Crystal; Case; Method; Remark; Interatomic distance between the attacked and leaving selenium atoms [Å]; Se–O_mol distance at the attacked Se [Å]; Distance between the attacking molecule's oxygen and the transferring hydrogen [Å]; r(leaving Se···transferred H) [Å]
amorphous phase of GeSe₂; reaction Se-Se + CH3OH → Se-OCH3 + H-Se of one molecule with one Se-Se bond, at one 2.38 Å bond picked for a low transition state, with the attacked Se bonded to 1 Ge and 1 Se, and the leaving Se to 1 Ge and 1 Se at an angle of 96° to the bond, with the molecule beside it, before it reacts; r²SCAN+rVV10; a learned potential made the glass; 2.37; 3.65; 0.97; 2.73
amorphous phase of As₂Se₃; reaction Se-Se + H2O → Se-OH + H-Se of one molecule with one Se-Se bond, at one 2.46 Å bond picked for a low transition state, with the attacked Se bonded to 1 As and 1 Se, and the leaving Se to 1 As and 1 Se at an angle of 80° to the bond, in the product; r²SCAN+rVV10; a learned potential made the glass; 3.79; 1.91; 2.41; 1.48